Cd2ZnTe3 [Cmc21], +2% biaxial strain in the (010) plane, other dimensions held by GGA-PBEsol -> CBM effective mass 0.06 m₀
zinc-blende ZnSe, (001) in-plane biaxial strain of +3.6%, no out-of-plane cell relaxation by r2SCAN meta-GGA -> CBM effective mass 0.11 m₀; vs experiment: unstrained ZnSe (F-43m): electron mass 0.16 m_e (zone-centre band edge, estimated for 0 K)